{"compound": "MnN18Nb35", "space_group": "#1", "system": "dilute Mn solute", "method": "r²SCAN", "solution energy E_sol of the solute [eV]": 0.92, "dissolution energy per dopant atom at saturation [eV]": 0.92, "impurity relaxation volume Ω_rel [Å3]": -2.3, "solute-vacancy binding energy [eV]": 0.66}
{"compound": "Al7Cu24Sb", "space_group": "#221", "system": "dilute Sb solute", "method": "r²SCAN", "solution energy E_sol of the solute [eV]": 0.90, "dissolution energy per dopant atom at saturation [eV]": 0.90, "impurity relaxation volume Ω_rel [Å3]": 8.8, "solute-vacancy binding energy [eV]": 0.35}
{"compound": "Ni16TlGe15", "space_group": "Pm", "system": "dilute Tl solute", "method": "r²SCAN", "solution energy E_sol of the solute [eV]": 1.15, "dissolution energy per dopant atom at saturation [eV]": 1.15, "impurity relaxation volume Ω_rel [Å3]": 8.4, "solute-vacancy binding energy [eV]": 0.57}
{"compound": "Ge15LiNi16", "space_group": "#6", "system": "dilute Li solute", "method": "r²SCAN", "solution energy E_sol of the solute [eV]": 0.08, "dissolution energy per dopant atom at saturation [eV]": 0.67, "impurity relaxation volume Ω_rel [Å3]": -2.3, "solute-vacancy binding energy [eV]": 0.44}